PBEsol on HSE06 geometries predicts that Zr on Hf's site next to interstitial Cu in monoclinic HfO2 [P21/c] (charge 0, spin 1/2, about C1 symmetry, nucleus: Zr with 7 O at 2.10 to 2.32 Å and 1 Cu at 2.55 Å, part of the defect and with the most spin) (remark: hardly checked against measurements for such a metal; this charge is never the stable one; much of the isotropic part may be the PAW potential's error; the isotropic part is numerically unsure by about 3 MHz; the orbital term is left out, and may be large; the isotropic part lacks core polarization) has a ⁹¹Zr isotropic hyperfine coupling constant of 2.62 MHz.
PBEsol on HSE06 geometries predicts that a pair made of substitutional lanthanum on the hafnium site and substitutional tantalum on the hafnium site (La(Hf)–Ta(Hf)) in hafnium zirconate (HfZrO4) [Pc] (polar orthorhombic phase, Hf and Zr in alternate (001) planes, charge +1, spin 1/2, about C1 symmetry, nucleus: Zr with 7 O at 2.01 to 2.33 Å, 2.1 Å from the atom with the most spin) (remark: a lower, rearranged state exists; the isotropic part is numerically unsure by about 3 MHz; the isotropic part lacks core polarization) has a ⁹¹Zr isotropic hyperfine coupling constant of 9.66 MHz.
DD-PBE0 on HSE06 geometries predicts that substitutional manganese on the zirconium site (Mn(Zr)) in monoclinic zirconium(IV) oxide [P2_1/c] (charge -1, spin 2, about C1 symmetry, nucleus: Zr with 7 O at 2.06 to 2.31 Å, 3.3 Å from the atom with the most spin) (remark: hardly checked against measurements for such a metal; the isotropic part is numerically unsure by about 3 MHz; the isotropic part lacks core polarization) has a ⁹¹Zr isotropic hyperfine coupling constant of -1.84 MHz.
PBEsol on HSE06 geometries predicts that a pair made of substitutional fluorine on the oxygen site and interstitial hydrogen (F(O)–H(i)) in zircon (ZrSiO4) (charge -1, spin 1/2, about C1 symmetry, nucleus: Zr with 7 O at 2.19 to 2.35 Å and 1 F at 2.30 Å, with the most spin) (remark: hardly checked against measurements for such a metal; much of the isotropic part may be the PAW potential's error; the isotropic part is numerically unsure by about 3 MHz; the orbital term is left out, and may be large; the isotropic part lacks core polarization) has a ⁹¹Zr isotropic hyperfine coupling constant of 73.3 MHz.